{"formula": "ordered Ga0.5Al0.5Sb", "sg": "R3m", "case": "under +2.25% shear between [1-100] and [11-20]", "xc": "PBE0@PBE", "calculated band gap [eV]": 1.43}
{"formula": "ordered Ge0.125Si0.875", "sg": "R3", "case": "(0001) plane strained biaxially by -1.5%, remaining dimensions unchanged", "xc": "GGA-PBEsol", "calculated band gap [eV]": 0.00}
{"formula": "CaTi4Se8", "sg": "R-3m", "xc": "r²SCAN+rVV10", "calculated band gap [eV]": 0.00}
{"formula": "GaAl5N6", "sg": "P3m1", "xc": "HSE", "calculated band gap [eV]": 4.83}
{"formula": "LaBiGa2O6", "sg": "R3", "xc": "PW91", "calculated band gap [eV]": 2.95}
{"formula": "CsPbI2Br", "sg": "Pmmm", "case": "Pmmm initial structure", "xc": "LDA", "calculated band gap [eV]": 1.85}
{"formula": "NaLiTaNbO6", "sg": "R3", "case": "-3% biaxial strain in the (11-20) plane", "xc": "GGA-PBE", "calculated band gap [eV]": 3.14}
{"formula": "ordered Al0.25In0.75As", "sg": "P-43m", "xc": "GW (G0W0@PBE)", "calculated band gap [eV]": 0.76}